Computed values

Compound  Symmetry  Case  Theory  Result  measured
Ni$_3$SnGe$_2$  P6/mmm, No. 191  -  DFT-r2SCAN  density 8.24 g/cc; E$_{hull}$ (compound itself excluded from the hull) 53 meV/atom; crystal binding energy relative to isolated atoms 4.36 eV/atom; DOS at E$_F$ 0.57 per eV per atom  -
CsNaMoO$_4$  F$\bar{4}$3m, No. 216  -  r²SCAN+rVV10  density 2.87 g/cc; E$_{hull}$ (compound itself excluded from the hull) 116 meV/atom; crystal binding energy relative to isolated atoms 4.93 eV/atom  -
KMo$_6$O$_{12}$  I4/m, No. 87  -  DFT-HSE06  density 5.96 g/cc  -
Na$_2$Pd$_6$SiH  Fm$\bar{3}$m, No. 225  -  DFT-r2SCAN  density 7.69 g/cc; crystal binding energy relative to isolated atoms 3.71 eV/atom; DOS at E$_F$ 0.181 per eV per atom  -
In2Ga7Te9  C2/m  -  r²SCAN+rVV10  density 4.98 g/cc; E$_{hull}$ (compound itself excluded from the hull) 29 meV/atom; crystal binding energy relative to isolated atoms 3.10 eV/atom  -
Mg$_8$TiHg$_7$  P4mm, No. 99  -  DFT-r2SCAN  density 8.35 g/cc; E$_{hull}$ (compound itself excluded from the hull) 48 meV/atom; crystal binding energy relative to isolated atoms 1.52 eV/atom; DOS at E$_F$ 0.36 per eV per atom  -
Ba$_2$SrO(O$_2$)$_2$  I4/mmm, No. 139  -  DFT-r2SCAN  density 5.41 g/cc; E$_{hull}$ (compound itself excluded from the hull) 48 meV/atom; crystal binding energy relative to isolated atoms 4.77 eV/atom  -
Rb2LaPd5As2  I4/mmm  -  DFT-r2SCAN  density 6.93 g/cc; E$_{hull}$ (compound itself excluded from the hull) 161 meV/atom; crystal binding energy relative to isolated atoms 3.69 eV/atom; DOS at E$_F$ 0.46 per eV per atom  -
Mg$_2$Zr$_3$N$_5$  C2/m, No. 12  -  OFR2  density 5.72 g/cc; DOS at E$_F$ 0.16 per eV per atom  -
Pt$_{31}$GeS$_{32}$  Imm2, No. 44  -  r²SCANh  density 9.95 g/cc  -
Sn$_5$Se$_4$  P2$_1$/c, No. 14  -  r²SCAN+rVV10  density 5.82 g/cc; E$_{hull}$ (compound itself excluded from the hull) 97 meV/atom; crystal binding energy relative to isolated atoms 3.45 eV/atom  -
NaHoTi$_2$O$_6$  Pm, No. 6  spin polarisation off  DFT-r2SCAN  density 5.77 g/cc  -
Hf$_4$Nb$_4$TlGe$_8$Sb$_4$Te$_4$  Cmmm, No. 65  -  r²SCAN+rVV10  density 8.65 g/cc; E$_{hull}$ (compound itself excluded from the hull) 21 meV/atom; crystal binding energy relative to isolated atoms 4.95 eV/atom; DOS at E$_F$ 0.24 per eV per atom  -
Sc$_2$Zr$_7$N$_{10}$  C2/m, No. 12  -  DFT-r2SCAN  density 6.12 g/cc; E$_{hull}$ (compound itself excluded from the hull) 22 meV/atom; crystal binding energy relative to isolated atoms 6.98 eV/atom; DOS at E$_F$ 0.22 per eV per atom  -
CaSn$_2$Te$_3$  Cmmm, No. 65  -  DFT-r2SCAN  density 5.53 g/cc; E$_{hull}$ (compound itself excluded from the hull) 89 meV/atom; crystal binding energy relative to isolated atoms 3.29 eV/atom; DOS at E$_F$ 0.07 per eV per atom  -
CsSr$_3$Zn$_3$Si$_{20}$  P4$_2$/mmc, No. 131  -  DFT-r2SCAN  density 3.42 g/cc; E$_{hull}$ (compound itself excluded from the hull) 15 meV/atom; crystal binding energy relative to isolated atoms 4.02 eV/atom; DOS at E$_F$ 0.16 per eV per atom  -
HfCoGe  Pnma, No. 62  -  DFT-r2SCAN  density 11.35 g/cc; E$_{hull}$ (compound itself excluded from the hull) -75 meV/atom; crystal binding energy relative to isolated atoms 5.62 eV/atom; DOS at E$_F$ 0.41 per eV per atom  -
Hg$_3$Hf$_6$N$_4$  R$\bar{3}$m, No. 166  -  DFT-r2SCAN  density 14.39 g/cc; E$_{hull}$ (compound itself excluded from the hull) 52 meV/atom; crystal binding energy relative to isolated atoms 5.72 eV/atom; DOS at E$_F$ 0.44 per eV per atom  -
pyrochlore Lu$_2$Sn$_2$O$_7$  -  -  DFT-r2SCAN  density 8.50 g/cc; E$_{hull}$ (compound itself excluded from the hull) -18 meV/atom; crystal binding energy relative to isolated atoms 5.98 eV/atom  -
LiCa7Mg16F48  P2  -  DFT-r2SCAN  density 2.84 g/cc; E$_{hull}$ (compound itself excluded from the hull) 59 meV/atom; crystal binding energy relative to isolated atoms 5.01 eV/atom  -
Zr3Te4  P63/m  -  r²SCAN+rVV10  density 6.19 g/cc; E$_{hull}$ (compound itself excluded from the hull) 1 meV/atom; crystal binding energy relative to isolated atoms 5.07 eV/atom; DOS at E$_F$ 0.29 per eV per atom  -
UB$_6$O$_{12}$  Pc, No. 7  -  DFT-r2SCAN  density 3.46 g/cc; E$_{hull}$ (compound itself excluded from the hull) 37 meV/atom; crystal binding energy relative to isolated atoms 6.70 eV/atom  -
ZnBeSe$_2$  Pmn2$_1$, No. 31  -  DFT-r2SCAN  density 4.85 g/cc; E$_{hull}$ (compound itself excluded from the hull) 33 meV/atom; crystal binding energy relative to isolated atoms 3.44 eV/atom  -
InAlSe3  P61  -  r²SCAN+rVV10  density 4.73 g/cc; E$_{hull}$ (compound itself excluded from the hull) -13 meV/atom; crystal binding energy relative to isolated atoms 3.74 eV/atom  -
Mn$_2$TiTe$_4$  Pnma, No. 62  -  DFT-r2SCAN  density 6.04 g/cc; E$_{hull}$ (compound itself excluded from the hull) 78 meV/atom; crystal binding energy relative to isolated atoms 3.51 eV/atom; DOS at E$_F$ 0.31 per eV per atom  -
In2Zr6P3S6  C2/m  -  DFT-r2SCAN  density 4.61 g/cc; E$_{hull}$ (compound itself excluded from the hull) 17 meV/atom; crystal binding energy relative to isolated atoms 5.41 eV/atom; DOS at E$_F$ 0.30 per eV per atom  -
Föppl-structure Li$_2$O$_2$  -  -  DFT-r2SCAN  density 2.39 g/cc; E$_{hull}$ (compound itself excluded from the hull) -34 meV/atom; crystal binding energy relative to isolated atoms 3.74 eV/atom  density 2.363 g/cm³ (hexagonal)
SbAs$_2$I$_9$  P1, No. 1  -  r²SCAN+rVV10  density 5.06 g/cc; E$_{hull}$ (compound itself excluded from the hull) 5 meV/atom; crystal binding energy relative to isolated atoms 2.08 eV/atom  -
KBaSr$_8$Cu$_9$P$_9$  R3m, No. 160  -  r²SCAN+rVV10  density 4.63 g/cc; E$_{hull}$ (compound itself excluded from the hull) 32 meV/atom; crystal binding energy relative to isolated atoms 4.03 eV/atom; DOS at E$_F$ 0.11 per eV per atom  -
MnPd$_{15}$AsS$_{15}$  P1, No. 1  -  DFT-r2SCAN  density 6.51 g/cc; E$_{hull}$ (compound itself excluded from the hull) 40 meV/atom; crystal binding energy relative to isolated atoms 3.96 eV/atom  -
LiBiSe$_2$  Fd$\bar{3}$m, No. 227  -  r²SCAN+rVV10  density 6.48 g/cc; E$_{hull}$ (compound itself excluded from the hull) -22 meV/atom; crystal binding energy relative to isolated atoms 3.21 eV/atom  -
Ca$_{14}$Ti$_{13}$O$_{38}$H$_3$(OH)  Pm, No. 6  -  r²SCAN+U  density 3.83 g/cc; E$_{hull}$ (compound itself excluded from the hull) 33 meV/atom  -